With DFT (r2SCAN), we obtain for the Σ5 (310)[001] symmetric tilt grain boundary in bcc Mo (pulled along its normal at 0 K with the lateral lattice held, 52-site bicrystal 5.2 Å across at its narrowest with boundaries 13 Å apart, 520 eV cutoff, strain counted from the clean bicrystal's length) a length of the Mo–Mo bond that lengthens most under the load, at the highest stress of 2.85 Å, a maximum cavity radius at peak stress, measured to the closest nucleus of 2.2 Å and a maximum transverse slip between neighbouring atoms at the ideal strength point of 0.1 Å.